First-principles data

transition-state theory on rev-vdW-DF2//r2SCAN+rVV10 predicts that the reaction Ru(EtCp)* + H2 → RuH* + EtCpH on Ru(EtCp)(dmpd)-exposed amorphous HfO2 (6.7 OH·nm⁻²) carrying O-Ru(EtCp)* from reaction with O-H*, with Hdmpd released (1.19 nm² periodic slab, gas held at 10 Pa) (remark: not checked against measurements; from a constrained structure, not a true saddle; one patch of a glass that a learned potential made; the reference surface relaxed to a lower form; with estimated vibrations) has an Arrhenius activation energy Ea with the adsorbed state as initial state, T = 250 °C of 0.63 eV, a lg(k/s⁻¹) for the reaction starting from the adsorbed state, 250 °C of 6.8 and a log10 of the reaction probability per impingement at T = 250 °C of -25.6.